We ran r2SCAN on the (10-10) face of wurtzite aluminum phosphide (thickness t = 13.4 Å) and found that its ionisation energy is 5.90 eV. We ran PBEsol on the (010) face of SnSi3CGe3 (space group Cm, No. 8) (thickness t = 7.7 Å) and found that its ionisation energy is 4.75 eV. We ran PBE+rVV10L on a 2D sheet of rhombohedral bismuth selenide (space group R-3m, No. 166) (1-layer) and found that its ionisation energy is 5.95 eV. When the (110) face of hawleyite (cadmium sulfide) (thickness t = 10.5 Å) is calculated with LDA, the ionisation energy is 6.17 eV. As measured, CdS (phase not stated) has an ionisation energy of 6.7 eV (single crystal, (110) face, 1x1 surface). When a 2D sheet of ordered ZrSTe0.25Se0.75 is calculated with HSE06 (remark: doubtful), the ionisation energy is 5.76 eV. We ran HSE03 on the (100) face of ordered ZnS0.4Se0.4Te0.2 (space group Imm2, No. 44) (thickness t = 4.0 Å) and found that its ionisation energy is 5.57 eV. When the (11-20) face of NaTaN2 (space group R-3m, No. 166) (thickness t = 7.8 Å) is calculated with r2SCAN, the ionisation energy is 3.80 eV. When the (111) surface of diamond-cubic Ge (space group Fd-3m) (16.4 Å film, hydrogen-capped) is calculated with r2SCAN, the ionisation energy is 4.53 eV. When a (001) film of Sc2SnO5 (about 10 Å thick (on the ordered crystal's own axes), with Se for the outermost O) is calculated with HSE06, the ionisation energy is 5.85 eV. We ran r2SCAN on the (11-20) surface of Mg4SSe3 (space group P-6m2) (11.1 Å film) and found that its ionisation energy is 5.59 eV. We ran PBEsol on the (11-20) face of ordered Hg0.5Zn0.5Se (space group P3m1, No. 156) (thickness t = 4.1 Å) and found that its ionisation energy is 5.80 eV. We ran r2SCAN on the (100) face of HInO2 (space group Pmn21, No. 31) (thickness t = 5.0 Å) and found that its ionisation energy is 6.28 eV. We ran HSE06@PBE on the (11-20) face of ordered Sn0.5Ge0.5S0.5Se0.5 (space group R3m, No. 160) (thickness t = 4.0 Å) and found that its ionisation energy is 5.26 eV. We ran PBEsol on the (010) face of ordered Sn0.5Ge0.5Te (space group Cm, No. 8) (thickness t = 4.3 Å) and found that its ionisation energy is 4.40 eV. When a (100) surface slab of alumina (about 12 Å thick, with gallium in place of the outermost aluminum) is calculated with PBEsol, the ionisation energy is 7.18 eV. We ran r2SCAN+D3(BJ) on a (101) surface slab of bismuth oxytelluride (ca. 8 Å thick, in the ordered crystal's own setting, outermost Bi sites occupied by La) and found that its ionisation energy is 2.40 eV. We ran PBE0@PBE on the (100) face of ordered GaAs0.8Sb0.2 (space group Imm2, No. 44) (thickness t = 6.1 Å) and found that its ionisation energy is 5.58 eV. When the (100) surface of PbCdS2 (space group Pmn21) (5.8 Å film) is calculated with HSE06, the ionisation energy is 5.38 eV. When the (110) surface of orthorhombic tridymite (SiO2) (space group C2221) (13.1 Å film) is calculated with HSE06@PBE, the ionisation energy is 7.79 eV. As measured, SiO2 (amorphous) has an ionisation energy of 9.4 eV. We ran PBEsol on the (100) face of LiBGeO4 (space group I-4, No. 82) (thickness t = 6.8 Å) and found that its ionisation energy is 5.80 eV. We ran LDA on a 2D sheet of GeTiO3 (space group R-3, No. 148) (2-layer) and found that its ionisation energy is 5.60 eV. We ran PBE+D3(BJ) on the (11-20) surface of MgZn2O3 (space group P3m1) (8.1 Å film) and found that its ionisation energy is 5.68 eV. When a 2D sheet of ordered WS1.5Se0.5 (space group Pm, No. 6) (2-layer) is calculated with rev-vdW-DF2 (remark: doubtful), the ionisation energy is 5.83 eV. We ran PBEsol on the (010) face of palladium disulfide (space group Pbca, No. 61) (thickness t = 8.4 Å) and found that its ionisation energy is 4.94 eV.